{"formula": "SrAgCu2Sb2", "sg": "P-3m1", "xc": "r²SCAN", "DOS near E_F (about ±0.2 eV) [states/eV per atom]": 0.451}
{"formula": "Ag1 Au2 Co1 In1 (112̄0)", "sg": "P3m1", "case": "slab thickness = 4.3 Å", "xc": "PBEsol", "DOS near E_F (about ±0.2 eV) [states/eV per atom]": 0.741, "spin polarization around the Fermi energy [%]": -60.56, "maximum spin magnetic moment on a single atom [μ_B]": 1.554}